Calculated properties

Q: What does LAK on r²SCAN geometries give for an O atom (bonded to 3 In; 3.49 Å from the defect) at interstitial H (charge -1; as a hydroxyl; nearest metals Ga at 2.3 Å, Ga at 2.8 Å, In at 3.3 Å, In at 3.3 Å and In at 3.6 Å) in non-crystalline InGaZnO4 formed by cooling at 270 kelvin per picosecond (remark: such values missed their lab check; a learned potential made the glass; metals trap two of the electrons, and in HSE06 such forms are almost never as stable as charge +1)?
A: The oxygen-17 quadrupolar coupling C_Q is 4.58 MHz.